- PPdSc (space group P-62m, #189): HSE06 hybrid DFT D(E) averaged from about 0.2 eV below to about 0.2 eV above E_F 0.111 states/eV per atom
- CaGe2MnPd (space group I-4m2, #119): GGA-PBEsol D(E) averaged from about 0.2 eV below to about 0.2 eV above E_F 0.581 states/eV per atom, spin polarisation of the electronic states near the Fermi level 7.11 %, arithmetic mean of the Voigt and Reuss shear moduli 37.87 GPa, aggregate Young's modulus Y (VRH) 98.89 GPa, second-order elastic constant C11 132.8 GPa, second-order elastic constant C12 38.42 GPa
- Ag2PdY3(110) slab (space group P4/mmm, #123), 5.0 Å thick layer: GGA-PBEsol D(E) averaged from about 0.2 eV below to about 0.2 eV above E_F 0.943 states/eV per atom
- As2GdNi4(100) slab (space group P4_2/mnm, #136), 3.6 Å thick layer: HSE06 hybrid DFT D(E) averaged from about 0.2 eV below to about 0.2 eV above E_F 0.171 states/eV per atom, spin polarisation of the electronic states near the Fermi level 93.79 %, largest on-site spin moment 7.141 Bohr magnetons
- Hf2RuZn (space group P4/mmm), (110) surface, 13.6 Å film: HSEsol D(E) averaged from about 0.2 eV below to about 0.2 eV above E_F 0.396 states/eV per atom
- NbMoCo4 (space group P-3m1), (10-10) surface, 4.0 Å film: GGA-PBEsol D(E) averaged from about 0.2 eV below to about 0.2 eV above E_F 1.263 states/eV per atom, spin polarisation of the electronic states near the Fermi level -12.45 %
- Sc4O (space group Cmce), (110) surface, 11.2 Å film: GGA-PBEsol D(E) averaged from about 0.2 eV below to about 0.2 eV above E_F 1.546 states/eV per atom
- Ru2NiGeSi2 (space group P4/mmm), (110) surface, 6.3 Å film: GGA-PBEsol D(E) averaged from about 0.2 eV below to about 0.2 eV above E_F 0.497 states/eV per atom